DFT results

When HfTiRh (P4/mmm) is calculated with r²SCAN, the plasma energy is 3.68 eV, the RMS Fermi velocity is 3.77 ×10⁵ m/s, the ρλ is 14.9 ×10⁻¹⁶ Ω m², the min. plasma freq. is 3.25 eV, the largest principal plasma frequency is 3.88 eV and the product of resistivity and electron mean free path along the most favourable axis is 13.3 ×10⁻¹⁶ Ω m².
When monoclinic Cu2 Ni5 Pt2 (C2/m, No. 12) is calculated with r²SCAN, the plasma energy is 4.94 eV, the RMS Fermi velocity is 3.53 ×10⁵ m/s, the ρλ is 9.98 ×10⁻¹⁶ Ω m², the min. plasma freq. is 4.66 eV, the largest principal plasma frequency is 5.11 eV and the product of resistivity and electron mean free path along the most favourable axis is 9.30 ×10⁻¹⁶ Ω m².
When trigonal Al2 Ga2 Mg1 Sr1 (P-3m1, No. 164) is calculated with r²SCAN, the plasma energy is 6.02 eV, the RMS Fermi velocity is 8.33 ×10⁵ m/s, the ρλ is 12.2 ×10⁻¹⁶ Ω m², the min. plasma freq. is 4.36 eV, the largest principal plasma frequency is 6.69 eV and the product of resistivity and electron mean free path along the most favourable axis is 10.3 ×10⁻¹⁶ Ω m².
When hexagonal Co2 Ti3 Zn3 (P-62m, No. 189) is calculated with r²SCAN, the plasma energy is 3.25 eV, the RMS Fermi velocity is 3.29 ×10⁵ m/s, the ρλ is 16.0 ×10⁻¹⁶ Ω m², the min. plasma freq. is 2.83 eV, the largest principal plasma frequency is 3.94 eV and the product of resistivity and electron mean free path along the most favourable axis is 12.2 ×10⁻¹⁶ Ω m².
We ran r²SCAN on Nb2MoCr (P4/mmm) and found that its plasma energy is 5.63 eV, its RMS Fermi velocity is 4.99 ×10⁵ m/s, its ρλ is 8.41 ×10⁻¹⁶ Ω m², its min. plasma freq. is 4.22 eV, its largest principal plasma frequency is 6.21 eV and its product of resistivity and electron mean free path along the most favourable axis is 6.94 ×10⁻¹⁶ Ω m².
When hexagonal La1 Tl1 Zn1 (P6_3/mmc, No. 194) is calculated with r²SCAN, the plasma energy is 2.67 eV, the RMS Fermi velocity is 4.96 ×10⁵ m/s, the ρλ is 37.0 ×10⁻¹⁶ Ω m², the min. plasma freq. is 2.12 eV, the largest principal plasma frequency is 2.91 eV and the product of resistivity and electron mean free path along the most favourable axis is 33.4 ×10⁻¹⁶ Ω m².
When ScHf3S6 (C2/m) is calculated with r²SCAN, the plasma energy is 4.02 eV, the RMS Fermi velocity is 5.12 ×10⁵ m/s, the ρλ is 16.6 ×10⁻¹⁶ Ω m², the min. plasma freq. is 3.37 eV, the largest principal plasma frequency is 4.36 eV and the product of resistivity and electron mean free path along the most favourable axis is 14.6 ×10⁻¹⁶ Ω m².
We ran r²SCAN on tetragonal Au5 Ba1 Ca1 Si2 (P4/mmm, No. 123) and found that its plasma energy is 4.14 eV, its RMS Fermi velocity is 7.66 ×10⁵ m/s, its ρλ is 23.7 ×10⁻¹⁶ Ω m², its min. plasma freq. is 3.40 eV, its largest principal plasma frequency is 4.46 eV and its product of resistivity and electron mean free path along the most favourable axis is 21.6 ×10⁻¹⁶ Ω m².
We ran r²SCAN on orthorhombic Ge3 Sn1 Sr3 (Cmcm, No. 63) and found that its plasma energy is 2.08 eV, its RMS Fermi velocity is 3.63 ×10⁵ m/s, its ρλ is 46.6 ×10⁻¹⁶ Ω m², its min. plasma freq. is 1.64 eV, its largest principal plasma frequency is 2.40 eV and its product of resistivity and electron mean free path along the most favourable axis is 36.3 ×10⁻¹⁶ Ω m².
When hexagonal Ga2 Hf1 Mn6 Sn4 (P6/mmm, No. 191) is calculated with r²SCAN, the plasma energy is 3.69 eV, the RMS Fermi velocity is 4.44 ×10⁵ m/s, the ρλ is 18.8 ×10⁻¹⁶ Ω m², the min. plasma freq. is 3.34 eV, the largest principal plasma frequency is 3.86 eV and the product of resistivity and electron mean free path along the most favourable axis is 16.5 ×10⁻¹⁶ Ω m².
When Ir2Cu3 (R-3m) is calculated with r²SCAN, the plasma energy is 5.80 eV, the RMS Fermi velocity is 4.87 ×10⁵ m/s, the ρλ is 9.04 ×10⁻¹⁶ Ω m², the min. plasma freq. is 4.00 eV, the largest principal plasma frequency is 6.51 eV and the product of resistivity and electron mean free path along the most favourable axis is 7.25 ×10⁻¹⁶ Ω m².
We ran r²SCAN on cubic Al1 Co6 Sc12 (Im-3, No. 204) and found that its plasma energy is 1.39 eV, its RMS Fermi velocity is 1.48 ×10⁵ m/s, its ρλ is 41.1 ×10⁻¹⁶ Ω m² and its spin polarization P of the electric current is -50 %.